Calculations on a Zn_Ga center (site 2 of 3) in Ca2Pd3AuGa4 (C222, #21) (1/12 substitution) with HSE06 (remark: doubtful: it includes the strain energy of another functional's geometry) yield a substitution energy E_sub of 0.24 eV.